First-principles data

Formula	Symmetry	Theory	Remark	Highest zone-center phonon [cm-1]
Ba2CuSe3	#71	HSE	without LO-TO splitting	227